DFT results

According to MACE-MPA-0 (machine-learned potential), LiCdPSe$_{4}$ (space group I$\bar{4}$, No. 82) (remark: without LO-TO splitting) has a highest zone-center phonon frequency of 363 cm-1. According to DFT-PBEsol, a neutral Si vacancy (next to 3 Rh, 1 Si and 5 Y) in Y$_{3}$RhSi$_{3}$ (space group P$\bar{1}$, No. 2) (simulation box of 28 atoms) has a density of states within about 0.4 eV of the Fermi level of 0.608 states/eV per atom. According to r2SCAN+rVV10, neutral interstitial C in TiNi$_{2}$Si$_{2}$ (space group I4/mmm, No. 139) (supercell size: 25 atoms, reference: pure elements) (remark: doubtful: it includes the strain energy of another functional's geometry) has a formation energy of 1.88 eV. According to r2SCAN+rVV10, In$_{15}$NiSe$_{16}$ (space group P3m1, No. 156) (remark: doubtful: the moment doesn't fit the electron count, so bands are partly filled on this k-mesh) has a largest spin moment on one atom of 0.925 μB.